With optB88-vdW//rev-vdW-DF2, we obtain for an adlayer of chd on Al/Ru-terminated RuAl(110) (1.77 nm² cell, chd: 1,3-cyclohexadiene) (remark: not checked against measurements) a coverage-averaged adsorption energy at 0.6/nm², per adsorbate, negative when stable of -2.00 eV, a coverage-averaged adsorption energy at 1.1/nm², per adsorbate, negative when stable of -2.04 eV, a coverage-averaged adsorption energy at 1.7/nm², per adsorbate, negative when stable of -2.04 eV, a coverage-averaged adsorption energy at 2.3/nm², per adsorbate, negative when stable of -2.06 eV, a coverage-averaged adsorption energy at 3.4/nm², per adsorbate, negative when stable of -1.39 eV and a coverage-averaged adsorption energy at 3.9/nm², per adsorbate, negative when stable of -1.21 eV.
With r2SCAN+rVV10, we obtain for a top Zn atom (originally bonded to 4 Cl) carrying 1 PEt3 on (100)-oriented δ-ZnCl₂ surface (A = 1.82 nm² per surface cell) a Bader partial charge on the zinc atom of 1.09 e, a total net charge on the ligands (Bader) of 0.31 e, a displacement of the Zn atom away from the surface of 0.66 Å, a shortest Zn–surface bond length of 2.40 Å and a no. of Zn-surface bonds left of 4.
Calculations on the point defect Mo(C) in carbon in Fd-3m (charge state +2, Mo relaxed off-center) with HSE06 (partly with r2SCAN force constants) + T-matrix (remark: not checked against measurements; from a small supercell, whose images affect the defect strongly) yield a minimum resonant phonon-scattering frequency, sharp or broad, from the phase shifts δ(ω) of 7.7 THz.
Calculations on a sliding vdW heterobilayer (top layer MgBr₂, bottom layer SnSe₂, 0° twist, initial stacking AbC AbC, final stacking AbC BcA) (sites labeled bottom to top, uppercase for anions and lowercase for cations, strained to the same lattice parameter) with DFT (LDA) (remark: not checked against measurements; the LDA lacks long-range dispersion) yield an interlayer binding energy in AbC AbC stacking of 8.23 meV/Å^2.
With DFT-PBEsol, we obtain for a W adatom on a pseudomorphic monolayer of Ru on W(110) (remark: the same calculation in r2SCAN+rVV10 missed its lab check on metal adatoms; the adatom is metastable, as it's lower once it enters or rearranges the surface; the clean slab's structure differs between functionals; the added element's arrangement is assumed) an adatom binding energy relative to the free atom (negative = bound) of -7.727 eV.
Calculations on the band of the symmetric C-H stretch of CH3 bonded to N (2 modes per cell) at the reacting site after the step O-SiMe3* + Sn(NMe2)4 → O-Sn(NMe2)3* + SiMe3(NMe2) (earlier: SiMe3(NMe2) binds at O-H and loses NMe2 as HNMe2) on SiO₂(101) (α-cristobalite, 4.9 single silanols/nm²) (A_cell = 1.6 nm²) with rev-vdW-DF2 (remark: such values missed their lab check in r2SCAN+rVV10; the product may have lower forms) yield an intensity-weighted average harmonic wavenumber of 2886 1/cm.
Calculations on the point defect As(Se) in zinc blende ZnSe in F-43m (N↑ − N↓ equivalent to 0 μB at q = +1 and 1 μB at q = 0) with hybrid DFT (HSE06) yield an offset ΔQ of the potential energy curve minima for charge states +1 and 0 of 12.83 amu^½ Å and a maximum atomic displacement between charge states +1 and 0 of 0.77 Å.
With ωB97M-V/C-PCM//B3LYP-D4, we obtain for aqueous-phase scission of the tantalum–oxygen bond in TaO(OH)₂-OTaO(OH)₂ (a molecular model for Ta₂O₅) by H₂SO₄ (via initial addition of the incoming ligand to the metal, 1 M etchant as a preformed complex, 3 added explicit waters) (remark: this method missed its lab check; the metal has fewer neighbors than in many solids, so may react far more easily than its film; the metal may hold too few waters; ωB97M-V's barriers on metals are below measured ones; forms with a further bridge, which can be much lower, were left out) a log10 of the reaction rate per bond in 1/s from the Eyring equation at 25 °C with the preassociated etchant complex at 1 M of -1.4.
With rev-vdW-DF2, we obtain for an ordered monolayer of the phosphonic acid C6H6F9O3P (R-PO(OH)2 → RPO3H* + H*, R = 1H,1H,2H,2H-perfluorohexyl, H* on a surface anion) on uncoated rutile-phase TiO₂(110) (coverage 2.61 molecules nm⁻², 1 per surface cell) (remark: this kind of calculation missed its lab check; sensitive to the slab's thickness; such changes were mostly too negative) a ΔΦ (vacuum level shift, no band bending) of 0.21 eV.
Calculations on the band of the W-F stretch of F bonded to Ru and W (the higher in wavenumber of 2 such; one mode per cell) at the reacting site before the step WF5* → WF4* + F* (earlier: WF6 dissociates at its bond to F) on bare Ru(0001) (1.0 nm² cell) with rev-vdW-DF2 yield a ⟨d⟩ of the stretching bonds of 2.038 Å.
With r2SCAN+rVV10//rev-vdW-DF2, we obtain for the reaction CH3CH2OH* → CH2CH2OH* + H* on Mo(110) precovered with 8.9 Cl per nm² (1.12 nm² cell) (remark: the same calculation in rev-vdW-DF2 missed its lab check on clean surfaces' barriers; the layer rearranges into a higher form than its reference, and a lower one may exist) an energy barrier for the surface reaction from the adsorbed initial state of 1.70 eV, an Ea of the reverse step, with the products adsorbed apart as the reference of 0.77 eV and an energy of the activated complex relative to the reactant in the gas phase of 1.38 eV.
With DFT-PBEsol, we obtain for the band of the bend of OH bonded to two Hf (the higher in wavenumber of 2 such; one mode per cell) at the reacting site before the step O-H* + O-MoO2Cl* → (O)2MoO2* + HCl (earlier: MoO2Cl2 binds at O-H and loses Cl as HCl) on hydroxylated monoclinic HfO2(001), with 7.6 bridging OH per nm² (1.1 nm² cell) (remark: not checked against measurements; rough, from few k-points) a total in-plane IR intensity per cell (both components added) of 140 km/mol.
Calculations on a free-standing (011) film of 8 cation layers cut from polar orthorhombic (Pca21) ZrO2 (polar axis c, with 1 × (O replaced by NH) on each face per 38 Å² cell) with r2SCAN+rVV10 (remark: not checked against measurements; the bare film is only metastable; it may have no barrier to the lower form; sensitive to the arrangement of H; only metastable) yield a ΔIP vs. bare film (bulk VBM reference, mean of both surfaces) of -0.07 eV.
With rev-vdW-DF2, we obtain for the elementary step *MoO₂I → *MoOI + *O on tetragonal-phase MoSi₂(110) with mixed Mo/Si termination (remark: this method missed its lab check) an energy barrier for the surface reaction from the adsorbed initial state of 0.46 eV.
With harmonic transition-state theory on optB88-vdW//rev-vdW-DF2, we obtain for the reaction Rh(CH2CHCH2)(CO)2* → Rh(CH2CHCH)(CO)2* + H* on Rh(111) precovered with 7.9 O per nm² (1.01 nm² cell) (remark: the same calculation in rev-vdW-DF2 missed its lab check on clean surfaces' barriers; the barrier may be too high, as the path starts above the reactants' lowest state; the layer rearranges into a higher form than its reference, and a lower one may exist; the search may have missed a lower arrangement of the layer; may be too fast, as any rise to the separated fragments isn't counted) a log₁₀ of the reaction probability per gas-surface collision at 300 °C, without blocking by the layer of -1.7.
Calculations on the gas-phase reaction Hf(N(CH3)2)3Cp + cyclo[CH2SiH2CH2SiH2] → Hf(CH2SiH2CH2SiH2(cyclo[CHCHCHCHCH]))(N(CH3)2)3 (second reactant: a molecular model of a carbosilane ring of two Si; surface modeled: a low-k organosilicate) with PW6B95-D3(BJ)//ωB97X-D3(BJ) (remark: not checked against measurements) yield a ΔH of reaction at 298 K of 54.4 kJ mol⁻¹.
With DFT (r2SCAN), we obtain for an O atom (bonded to 2 In and 2 Ga; 3.82 Å from the defect) at interstitial H (charge +1; as a hydroxyl; nearest metals In at 2.5 Å, In at 2.7 Å, Ga at 2.7 Å, In at 2.7 Å and In at 2.9 Å) in amorphous In-Ga oxide (In:Ga = 2:1) (remark: such values missed their lab check; a learned potential made the glass) a ¹⁷O quadrupolar coupling constant C_Q of -1.96 MHz and a quadrupolar asymmetry parameter ηQ of 0.85.
Calculations on ZrCl4 adsorbed on bare Ni(100) (coverage 1.04 per nm², intact) with r2SCAN+rVV10 yield a shortest Zr-Ni bond length between adsorbate and surface of 2.18 Å, a shortest Cl-Ni bond length between adsorbate and surface of 2.37 Å and a largest-magnitude change in Zr-Cl bond length on adsorption (signed) of 0.251 Å.
With PBEsol with a finer k-mesh on r2SCAN+rVV10 geometries, we obtain for a polar o-phase (Pca21) Hf₀.₅Zr₀.₅O₂ (111) layer between two grounded Ir (111) contacts (6 cation planes thick, ordered alloy, fcc Ir strained to fit the film, abrupt single-domain model, polarization counted from cubic fluorite, with 1/2 N added for each outermost cation at its top interface, polarized away from the top interface) (remark: the same calculation in HSE06 missed its lab check) an EC − EF at the interface that the polarisation points away from of 2.46 eV, a conduction-band offset from the electrode Fermi level (P toward the interface) of 2.01 eV, a p-type Schottky barrier with polarisation pointing away from the interface of 1.55 eV and a p-type SBH (polarization into the interface) of 2.00 eV.
Calculations on N on Ge's site next to a vacancy of Ge in diamond-cubic Ge in Fd-3m (at the measured lattice, charge 0, spin 1/2, about Cs symmetry, nucleus: Ge with 4 Ge at 2.44 to 2.48 Å, 5.86 Å from the atom with the most spin, mean of 2 alike) with PBEsol on HSE06 geometries (remark: probably depends on the cell's size; sensitive to the k-mesh; rough, as it's sensitive to the k-mesh; the isotropic part lacks core polarization) yield an isotropic ⁷³Ge hyperfine constant of -7.51 MHz and an anisotropic ⁷³Ge hyperfine coupling constant b (A∥ = a + 2b) of -2.01 MHz.
Calculations on a bilayer of BiTeBr (Te-Bi-Br from the bottom) on BiTeBr (Br-Bi-Te from the bottom) sliding from AcB CaB to AcB AbC stacking (sites labeled bottom to top, uppercase for anions and lowercase for cations) with rev-vdW-DF2 (remark: not checked against measurements; sensitive to the choice of valence shells) yield an interlayer binding energy of 17.18 meV/Å^2, an interlayer slip barrier of 26.43 meV per unit cell, an area-normalised energy barrier to interlayer sliding of 1.667 meV/Å^2 and a theoretical shear strength for interlayer slip of 345 MPa.
Calculations on a surface Ir atom (bonded to H and 9 Ir; 1.2 Å below the adsorbate-free surface's top heavy atom) beside reacted AlH3(NMe3) (split into C3H11AlN (on Ir and O) and H (on Ir)) on Ir(111)-(2×2) with 0.25 ML of O in fcc sites (at a coverage of 0.98/nm²) with r2SCAN+rVV10 (remark: other products may be lower) yield a r(Ir-H) of 1.59 Å, a shortest Ir–Ir bond length of 2.69 Å and a largest bond length d(Ir–Ir) of 2.75 Å.
With hybrid DFT (HSE06), we obtain for Ca on Al's site next to S on N's site in wurtzite AlN in P63mc (charge +1, spin 1/2, about Cs symmetry, nucleus: N with 3 Al at 1.89 to 1.97 Å and 1 Ca at 2.18 Å, with the most spin) a nitrogen-14 hyperfine interaction tensor eigenvalue closest to zero of -10.5 MHz, a ¹⁴N principal hyperfine coupling constant (middle by magnitude) of -10.6 MHz, a ¹⁴N HFC tensor principal value of greatest magnitude of 95.6 MHz and a core-polarization correction to the ¹⁴N Fermi-contact hyperfine coupling of -35.3 MHz.
Calculations on the sublimation Al3(C5Me5)3H6(s) → Al3(C5Me5)3H6(g) (molecular crystal, space group Pna2_1, Z = 4) with r2SCAN-D4//rev-vdW-DF2 (remark: the same calculation in rev-vdW-DF2 missed its lab check on differences between like compounds) yield a static energy of sublimation ΔE_sub, phonons and molecular vibrations excluded of 149.8 kJ mol⁻¹, a Δ_subH at 298 K (approximated by static Δ_subE − 2RT) of 144.8 kJ mol⁻¹ and a D4 dispersion correction to the static sublimation energy of 106.6 kJ mol⁻¹.